Computed values

Task: estimate the PBE result for HfSiC2 [P3m1].
Answer: heat of formation -0.09 eV atom⁻¹